Computed values

HgZn2SeTe2 [No. 1], neutral Hg self-interstitial (Hg_i), 24-atom cell, from the pure elements
functional: PBEsol
formation energy: 1.7 eV

Sn5Ge3Si6 [No. 1], neutral Si-site vacancy (V_Si) (next to 1 Ge and 3 Si), 28-atom cell, from the pure elements
functional: r2SCAN
formation energy: 2.2 eV

CsAgBr2Cl [No. 139], neutral antisite Br on the Cl sublattice (Br_Cl), 30-atom cell, from the pure elements
functional: r2SCAN
formation energy: 0.2 eV

Sc2RuNi [No. 225], neutral antisite Ni on the Ru sublattice (Ni_Ru), 32-atom cell, from the pure elements
functional: rev-vdW-DF2
remark: doubtful: it includes the strain energy of another functional's geometry
formation energy: 0.2 eV

In5GaP3As3 [No. 6], neutral In-site vacancy (V_In) (site 4 of 5), 24-atom cell, from the pure elements
functional: HSE06
remark: doubtful: it includes the strain energy of another functional's geometry
formation energy: 4.9 eV

TaOCl2Br [No. 12], neutral Ta-site vacancy (V_Ta), 30-atom cell, from the pure elements
functional: r2SCAN+D3(BJ)
formation energy: 11.5 eV

Li7AuN2 [Cmmm], neutral Li vacancy (12-fold site), 40-atom cell, from the pure elements
functional: r2SCAN
formation energy: 2.8 eV

Ca4Te3Se [No. 221], neutral antisite Te on the Se sublattice (Te_Se), 32-atom cell, from the pure elements
functional: PBEsol
formation energy: 0.4 eV

InGaAl3N5 [No. 44], neutral antisite In on the Al sublattice (In_Al) (site 1 of 3), 50-atom cell, from the pure elements
functional: r2SCAN
formation energy: 3.3 eV

Li6AsSb [No. 187], neutral F at an interstitial site (F_i), 24-atom cell, from the pure elements
functional: HSE06
remark: doubtful: it includes the strain energy of another functional's geometry
formation energy: -3.9 eV

CoTeI, neutral I-site vacancy (V_I) in a sheet, 36-atom cell, from the pure elements
functional: PET-OMat-S (machine-learned potential)
formation energy: 1.6 eV

Pb3SnSe4 [I4/mmm], neutral H interstitial, 32-atom cell, from the pure elements
functional: SCAN+rVV10
remark: doubtful: it includes the strain energy of another functional's geometry
formation energy: 1.0 eV